(101)-oriented α-cristobalite SiO2 with a single-silanol surface concentration of 4.9 × 10¹⁴ cm⁻², Cu atom (in C5H12CuNO; bonded to O and N, and to 2 O of the surface) of the adsorbed product of the step O-H* + Cu(dmap)2 → O-Cu(dmap)* + Hdmap (dmap = 1-dimethylamino-2-propoxo), coverage 0.61 per nm² by r2SCAN ΔSCF on r2SCAN+rVV10 geometries (remark: its lab check passed, but had no case like this; its calibration, in a metal, may not carry over; the product may have lower forms; about the mean of a spin-split line; less sure for a transition metal in a compound) -> Cu 2p3/2 core-level binding energy (CLBE, from the surface's pre-adsorption vacuum level, aligned to one measured peak) 939.79 eV
HCl adsorbed on Ni-terminated δ-Ni2Si(100) (axes b < a < c) precovered with 3.8 SiCl per nm², 1.05 nm² cell by RPBE//rev-vdW-DF2 (remark: the same calculation in rev-vdW-DF2 missed its lab check on clean surfaces) -> binding energy to the surface (negative if bound) -0.26 eV
Sn-substituted Pca2₁ ZrO2, 6.25% of cation sites, clamped to the polar phase's (001) plane at 0% biaxial strain, in its own lowest orientation, one quasi-random Zr30Sn2O64 cell by PBEsol (remark: not checked against measurements) -> energy relative to the polar orthorhombic Pca2_1 film 0.0 meV per formula unit
w-aluminum nitride, Mg-Mg pair (Mg_{Al}–Mg_{Al}), charge +1, spin 3/2, about C1 symmetry, nucleus: N with 3 Al at 1.86 to 1.89 Å and 1 Mg at 2.01 Å, 3.18 Å from the atom with the most spin by r2SCAN on HSE06 geometries -> e²Qq/h (¹⁴N) 1.31 MHz, N↑ − N↓ in the atom's Voronoi cell 0.217 electrons
clean c-TaN(100) with a distorted structure, surface Ta atom (bonded to 5 N, and to N of the adsorbate; 0.6 Å below the adsorbate-free surface's top heavy atom) beside intact adsorbed NH3, coverage 0.65 per nm² by RPBE ΔSCF on r2SCAN+rVV10 geometries (remark: its lab check passed, but had no case like this; the thin slab distorts; the surface is metastable, as it has a lower form; the slab is probably too thin, so it may be 0.4 eV off) -> Ta 4f7/2 BE shift from the substrate signal -0.17 eV
bare GaN(10-10) surface, surface Ga atom (bonded to 3 N, and to C of the adsorbate; 0.1 Å below the adsorbate-free surface's top heavy atom) beside intact adsorbed hexafluoroacetylacetone (enol), coverage 1.01 per nm² by PBEsol ΔSCF on r2SCAN+rVV10 geometries (remark: its lab check passed, but had no case like this; its calibration, in a metal, may not carry over; at best metastable, as a reacted form is lower) -> Ga 2p3/2 core-level binding energy (CLBE, from the surface's pre-adsorption vacuum level, aligned to one measured peak) 1122.13 eV
MgZnO2 (Pmc21) with 6.25% of the Mg sites occupied by Al (1.3×10²¹ cm⁻³), ordered alloy, periodic array of neutral dopants, at the undoped r2SCAN lattice, no spin-orbit coupling by TASK on r2SCAN geometries (remark: the same calculation in HSE06 missed its lab check) -> EF relative to the VB edge 4.675 eV, optical band gap widening 0.908 eV, electron optical mass 0.516 m_e, bare plasma frequency ωp 1.88 eV
monolayer of WS2, one impact of a neutral 15 eV Ar atom, incident along the normal, aimed at a point 0.1 Å from the middle of the widest gap between the top atoms, on a line that passes 1.73 Å from S at the top and 1.87 Å from S at the top, slab at 0 K by r2SCAN molecular dynamics (remark: not checked against measurements; one trajectory, not a mean) -> final translational energy E_f of scattered Ar 8.21 eV, reflected Ar energy as a percentage of its incident energy 54.7 %, θf (scattered Ar, from normal) 1 deg, angular deflection of the scattered argon from its initial direction 179 deg
periclase (magnesium oxide), Mg-site Li, charge +1, spin 1, about Cs symmetry, nucleus: O with 6 Mg at 2.06 to 2.13 Å, 2.95 Å from the atom with the most spin, mean of 2 alike by HSE06 (remark: HSE06, which gave the structure, may spread the hole too far) -> atomic p spin population ρp (PAW sphere) 0.030 electrons
amorphous-phase La2Hf2O7, reaction La-O + NH3 → La-NH2 + H-O of one molecule with one La-O bond, at one 2.41 Å bond picked for a low transition state and for a low product, with the attacked La bonded to 6 O, and the leaving O to 1 Hf and 2 La at angles of 86° and 117° to the bond, at the transition state by r2SCAN+rVV10 (remark: a learned potential made the glass; other bonds change too) -> imaginary frequency (rest of the glass fixed) 701 1/cm, internuclear distance r between the attacked lanthanum and the leaving oxygen 2.71 Å, La(attacked)–N(molecule) distance 2.85 Å, separation of the migrating hydrogen from the molecule-derived nitrogen 1.24 Å, O(leaving)–H(transferred) distance 1.25 Å
amorphous In-Ga oxide (In:Ga = 3:1), In atom (bonded to 4 O; 2.73 Å from the defect) at an O vacancy holding two H (charge +2; as one H on metal and a hydroxyl; the missing O was bonded to 3 In and 1 Ga; nearest metals Ga at 2.0 Å, In at 2.1 Å, In at 2.2 Å, In at 2.4 Å and In at 3.6 Å) by r²SCAN (remark: not checked against measurements; a learned potential made the glass; without the cell's charged background, about 0.2 eV higher per unit of positive charge; with the core hole its sign may differ) -> In 1s XPS binding energy shift (initial-state approximation) referenced to the mean of all In sites in the defect-free film 0.39 eV, initial-state In 1s core-level shift (CLS) from the same atom's binding energy in the pristine structure 0.18 eV
amorphous indium zinc oxide with an atomic In:Zn ratio of 5:1, O atom (bonded to 3 In at 2.06 to 2.17 Å), defect-free, quenched sample 4 by HSE06 on r2SCAN geometries (remark: such values missed their lab check; a learned potential made the glass) -> ¹⁷O quadrupolar coupling constant C_Q 4.50 MHz